First-principles data

| Crystal | Symmetry | System | Functional | Remark | Result |
|---|---|---|---|---|---|
| monoclinic Ga2O3 | - | (Be_Ga + Li_i) complex, global-minimum configuration found for each charge state | HSE | not checked against measurements | trace of the relaxation volume tensor for q = +1, E_F at the VBM 1.7 Å3; trace of the relaxation volume tensor for q = +1, E_F at the CBM 9.1 Å3 |
| F-doped amorphous In-Ga-O (one F_O, In:Ga = 1:5) | - | q = +1, Ga–F–Ga bridging fluoride, bond lengths 1.96 and 2.03 Å | r²SCAN | a learned potential made the glass; it settled at another place or with other bonds | highest harmonic wavenumber of the defect with the host atoms frozen 410 1/cm; atoms-in-molecules (AIM) charge on that fluorine atom -0.79 e |
| α-cristobalite SiO2(101) with 4.9 single silanols per nm² | - | band of the bend of OH bonded to Hf and Si (one mode per cell) at the reacting site after the step O-HfCl3* + H2 → O-HfHCl2* + HCl (earlier: HfCl4 binds at O-H and loses Cl as HCl), 1.6 nm² cell | r²SCAN+rVV10 | such values missed their lab check in r2SCAN+rVV10; the product may have lower forms | ω_harm 1103 1/cm |
| Ru | P63/mmc, #194 | random substitution of ruthenium by cobalt, concentration of 3.1 per 100 lattice sites, magnetic moments initialized parallel, no lattice vibrations, isotropic average, spin-up and spin-down channels conducting in parallel | LDA + Kubo-Greenwood on PBEsol geometries | spin mixing could raise it; functionals differ widely on it | residual resistivity ρ_0 3.1 uOhm cm; concentration-normalised residual resistivity of the defects 0.99 μΩ cm per % of sites |
| β-ZrF4(100) surface | - | reaction Zr* + 4 F* + CH3COOH(g) → Zr vacancy + ZrF3(CH3COO)(g) + HF(g) at a top Zr atom (originally bonded to 6 F), 1.54 nm^2 surface supercell | ωB97M-V//r²SCAN+rVV10 | r2SCAN+rVV10 missed its lab check on which materials etch | overall reaction energy, normalised to the number of atoms removed 3.58 eV |
| Cl-covered Ge(001)-2×1 | - | reaction SiH3(g) + Cl* → SiH3Cl(g) (abstraction by a radical) at a surface Sn atom next to Ge, 2.56 nm² cell | HSE06-D3(BJ)//r²SCAN+rVV10 with a ωB97M-V cluster correction | not checked against measurements | ΔE_rxn from the separated reactants to the separated products -1.36 eV; pre-desorption reaction energy, from separated reactants to adsorbed products -1.70 eV; desorption energy of the gas-phase product 0.33 eV |
| bare bixbyite Sc2O3(111) surface | - | ligand transfer O* + SF4 → O-SF3* + F*, which hands F to a top Sc atom (originally bonded to 5 O), 1.67 nm^2 surface supercell | r²SCAN+rVV10 | - | r(F-Sc) at the TS, bond formed 2.31 Å; r(S-O) at the TS, bond formed 1.76 Å; r(S-F) at the TS, bond broken 2.03 Å; lower bound on the imaginary frequency of the transition state 83 1/cm |
| monoclinic HfO2 | - | (Si_Hf + W_Hf) complex, charge 0, C1 symmetry, atom: the defect's Si, with 4 O as neighbours | r²SCAN | - | highest local vibrational mode (LVM) frequency with only this atom allowed to move 620 1/cm; Einstein wavenumber along the intermediate principal axis (all other atoms fixed) 596 1/cm; Einstein wavenumber along the softest principal axis (all other atoms fixed) 500 1/cm |
| amorphous In-Zn oxide (In:Zn = 5:1) | - | In atom (bonded to 5 O; 3.55 Å from the defect) at an O vacancy (charge +2; the missing O was bonded to 1 In and 2 Zn; nearest metals Zn at 2.0 Å, Zn at 2.1 Å, In at 2.3 Å, Zn at 3.2 Å and In at 3.6 Å) | r²SCAN | not checked against measurements; a learned potential made the glass; without the cell's charged background, about 0.2 eV higher per unit of positive charge; with the core hole its sign may differ | ΔE_B(In 1s, initial state) with respect to the pristine-film In average 0.23 eV; defect-induced initial-state shift in the In 1s binding energy of the same atom 0.06 eV |
| H-covered In0.5Ga0.5P(001)-2×2 | - | reaction Ga(C2H5)3(g) + H* → Ga(C2H5)2* + C2H6(g) (exchange with a surface group; the molecule's C atom bonds to the surface group's H atom, and the rest of the molecule stays on the surface) at a surface P atom, one H on each dimer, 1.28 nm² cell | r²SCAN+rVV10 | not checked against measurements; one random arrangement of the alloy | ΔE_ads before reaction (negative if bound) -1.32 eV; ΔE_rxn from the separated reactants to the separated products -1.24 eV; pre-desorption reaction energy, from separated reactants to adsorbed products -1.59 eV; desorption energy of the gas-phase product 0.35 eV |
| Si on Ga's site with added H near the interface of Al2O3 on GaN(0001) | - | d = 0.9 Å into GaN, interface 1: Ga-polar GaN(0001)/Al2O3 | TASK | one site in one model; shallow levels aren't counted; the passivant doesn't stay bonded at the defect | stable charge state q at E_F = E_V (GaN) 2 e; stable charge q at the GaN conduction-band edge Fermi level position 0.00 e |
| Ta(NMe2)5 adsorbed on bare wurtzite ZnO(10-10) | - | coverage 0.54 per nm², intact | r²SCAN+rVV10 | - | net charge of the adsorbed species by Bader partitioning 0.20 e; ΔE_vac on adsorption -0.97 eV |
| (0001)-oriented β-Si3N4 covered by NH2 and NH species at respective areal densities of 6.0 and 6.0 per nm² | - | etch step (*N)2(*NH)Si(OH) + HF(g) + H2O(g) → (*N)2SiF(OH)···*NH2 + H2O(g) (HF adding across the Si-N back bond (to *NH), with H2O as the proton's relay), supercell cross-section 1.50 nm² | r²SCAN+rVV10 | a proton is already shared or passed in the adsorbed state | zero-point energy term ΔZPE in the reaction barrier from the adsorbed state -0.07 eV; zero-point energy correction to the co-adsorption energy of the two reactant molecules 0.14 eV |
| shorted parallel-plate capacitor made of (0001)-oriented WZ Ga0.67Sc0.33N and (001)-oriented, nickel-terminated NiAl electrodes | - | NiAl of CsCl structure type constrained to the film's in-plane cell, ordered alloy 8 cationic layers thick with minority cations along zigzag chains, one domain, sharp interfaces | LDA on r²SCAN+rVV10 geometries | the same calculation in r2SCAN+rVV10 missed its lab check; includes any change in the interface's bonding | change in the interfacial barrier E_C − E_F on ferroelectric switching (P away from minus toward the electrode) 0.40 eV |
| decomposition of surface-bound cyclo[CH(SiI2)CHCHCHCH] to surface cyclopentadienyl and surface SiI2 on CoSi2(110) terminated by both Co and Si | - | - | RPBE//rev-vdW-DF2 | not checked against measurements; an adsorbate has partly split | energy change of the surface reaction, each species adsorbed on its own -0.15 eV |
| GaAs (111)B (clean, 2x2 reconstruction) | - | reaction Si2H6(g) → SiH3* + SiH3* (dissociative adsorption) at two atoms of one trimer (bare As and bare As), periodic surface cell, 1.66 nm² | RPBE//r²SCAN+rVV10 | r2SCAN+rVV10 missed its lab check on barriers | surface reaction barrier from the adsorbed reactant, E_act 1.59 eV; ΔE_TS with reactants at infinite separation as reference 1.95 eV; barrier for the reverse reaction 1.41 eV; ΔE‡_overall, largest rise from any state to a subsequent one 1.95 eV |
| clean (10-10)-oriented GaN surface | - | N atom (bonded to N, and to N of the surface) of intact adsorbed N2O, coverage = 1.01/nm2 | r²SCAN ΔSCF on r²SCAN+rVV10 geometries | its lab check passed, but had no case like this | N 1s binding energy (referenced to the vacuum level of the adsorbate-free surface, calibrated to one measured line) 404.71 eV; E_B(N 1s) − E_B(substrate N 1s) 2.92 eV; initial-state term of ΔE_B(N 1s) relative to the substrate line 1.74 eV; final-state contribution to the N 1s core-level shift relative to the substrate peak 1.18 eV |
| W diffusion along the Σ11 (113)[1-10] symmetric tilt grain boundary in fcc Rh | - | - | GGA-PBEsol | the same calculation in r2SCAN missed its lab check | energy difference between substitutional W and the most stable state of W there 0.00 eV; relative stability of the W_Rh–V_Rh pair (energy above the most stable W state there) 1.69 eV |
| amorphous In-Ga-Zn-O (In:Ga:Zn = 2:3:1) | - | O atom (bonded to 3 In and 1 Zn at 2.09 to 2.24 Å), quenched structure 7, no defects | LAK on r²SCAN geometries | such values missed their lab check; a learned potential made the glass | NQCC C_Q for ¹⁷O -3.70 MHz |
| CH3N(CH)CH3 on the mixed aluminum/ruthenium-terminated RuAl (110) surface | - | - | rev-vdW-DF2 | - | smallest bond length between C of the adsorbate and Ru of the surface 2.07 Å; smallest bond length between C of the adsorbate and Al of the surface 2.38 Å; smallest bond length between N of the adsorbate and Al of the surface 2.09 Å; longest C-N bond length in the adsorbate 1.50 Å |
| the gas-phase oxidative addition IrH(PF3)3 + NH3 → IrH2(NH2)(PF3)3 | - | - | ωB97M-V//ωB97X-D3(BJ) | this method missed its lab check on transition metals' reaction enthalpies; a species has a lower, rearranged form; strong spin-orbit coupling is left out; the path may end in a higher isomer of the product; a species is a high-lying triplet, not what would really form | enthalpy change from reactants to products at 298 K 236.8 kJ mol⁻¹; Δ_rG(100 °C, 1 bar) 289.6 kJ mol⁻¹; Δ_rG(200 °C, 1 bar) 303.7 kJ mol⁻¹; Δ_rG(300 °C, 1 bar) 317.5 kJ mol⁻¹; Δ_rG(400 °C, 1 bar) 331.1 kJ mol⁻¹ |
| A-La2O3 | - | point defect Co_La, charge 0, spin 2, about Cs symmetry, nucleus: La with 7 O at 2.36 to 2.73 Å, 3.9 Å from the atom with the most spin, mean of 2 alike | HSE | - | net spin within the atom's Voronoi cell 0.004 electrons; net p-electron spin within the atom's projector augmented-wave sphere 0.001 electrons; atomic d spin population ρ_d (PAW sphere) 0.001 electrons; f-projected spin magnetization within the atom's PAW sphere 0.001 electrons |
| fluorine-on-oxygen substitutional defect in amorphous indium-gallium-zinc oxide (In:Ga:Zn molar ratio of 2:1:3) | - | O site, original bond lengths 1.78 Å (Ga), 1.88 Å (Zn), 1.97 Å (Zn) | r²SCAN | a learned potential made the glass; not checked against measurements; one site in one model | Fermi level, counted upwards from the conduction band minimum, at which the ion takes two electrons and parts into a neutral O vacancy and a distant ion (charge +1) 0.75 eV |
| BiSbTe3 | P2/m, #10 | point defect Sn_Sb, alloy with an ordered atomic arrangement | DD-RSH-CAM | this method missed its lab check | highest stable defect charge state 0.00 e; lower end of the stable charge-state range -1 e |